reaction MoH2Cp2* + O* → MoH2(cyclo[CCHCHCHCH])(Cp)* + OH* on Mo(110) precovered with 11.4 O per nm², surface cell area 1.75 nm² by RPBE//rev-vdW-DF2 (remark: the layer has a lower arrangement that the search missed; the layer rearranges into a higher form than its reference, and a lower one may exist; it binds differently on the clean surface; the clean surface's cell may differ in width) → energy of the transition state less that on the clean surface, both relative to the gas 3.64 eV
reaction Ru(EtCp)(dmpd)* → Ru(cyclo[C(CHCH3)CHCHCHCH])(dmpd)* + H* on Ru(0001) precovered with 5.0 O per nm², 1.59 nm² cell, dmpd: 2,4-dimethylpentadienyl by RPBE//rev-vdW-DF2 (remark: the barrier may be too high, as the path starts above the reactants' lowest state) → energy of the transition state less that on the clean surface, both relative to the gas 0.40 eV
Ir(C2H4)* dissociation into Ir* and C2H4* on Zn-precovered Ir(111) (9.7 Zn/nm²), surface cell area 1.03 nm² by r2SCAN+rVV10//rev-vdW-DF2 (remark: the same calculation in rev-vdW-DF2 missed its lab check on clean surfaces' barriers; the surface itself rearranges; the clean surface was searched harder than the layer; only an estimate, as no saddle converged) → energy of the transition state less that on the clean surface, both relative to the gas -0.21 eV
reaction Rh(acac)(cod)* → Rh(CH3C(O)CHC(CH2)O)(cod)* + H* on Rh(111) precovered with 2.5 CH3 per nm², 1.57 nm² cell, acac: acetylacetonate, cod: 1,5-cyclooctadiene by optB88-vdW//rev-vdW-DF2 (remark: the same calculation in rev-vdW-DF2 missed its lab check on clean surfaces' barriers; the search may have missed a lower arrangement of the layer) → energy of the transition state less that on the clean surface, both relative to the gas -0.33 eV